Simulation summary

formula & space group & system & theory & result \\
\hline
MnZnTi2O6 & R3, no. 146 & - & PBEsol+U & largest spin moment on one atom 4.587 μB \\
Ni4AgS8(001) surface & F-43m, no. 216 & 14.4 Å thick & GGA-PBEsol & density of states within about 0.2 eV of the Fermi level 0.471 states/eV per atom \\
Ti2WTa2C5 & R-3m, no. 166 & point defect V_Ti⁰, supercell size: 40 atoms, reference: pure elements & PET-OMat-S (machine-learned potential) & formation energy 5.16 eV \\
TaPd2 & - & (001)-oriented film, thickness ≈ 12 Å, Pt substituted for the outermost Pd & HSE & theoretical band gap 0.00 eV \\